Computed values

Formula & Space group & System & Theory & Result \\
\hline
ordered Sn$_{0.5}$Si$_{6.5}$Pb & No. 111 & (001) in-plane biaxial strain of +2.4%, no out-of-plane cell relaxation & M06-SX & calculated electronic band gap 0.30 eV \\
FeIr$_{8}$ & No. 139 & - & r2SCAN meta-GGA & elastic stiffness constant C$_{13}$ 235.2 GPa; elastic stiffness constant C$_{33}$ 553.2 GPa; elastic stiffness constant C$_{44}$ 242.4 GPa; largest local magnetic moment (spin contribution) 3.087 μB; isotropic Poisson ratio (VRH) 0.250; longitudinal wave velocity of the polycrystalline aggregate 5.413 km/s \\